Crystal	Space group	System	Theory	Density of electronic states g(E) within roughly 0.4 eV on either side of the Fermi level [states/eV per atom]
Pd12AuIn3	P4/mmm	neutral Pd vacancy (site 5 of 5), 32-atom cell	r2SCAN	0.721